Simulation summary

* Ag2W2O7 (P-1), electron carriers: r²SCAN + SOC thermoelectric power at 600 K and a carrier density of 1e+18 cm⁻³ -702 μV/K, thermoelectric power at 600 K and a carrier density of 1e+19 cm⁻³ -503 μV/K, thermoelectric power at 600 K and a carrier density of 1e+20 cm⁻³ -306 μV/K, thermoelectric power at 600 K and a carrier density of 1e+21 cm⁻³ -114 μV/K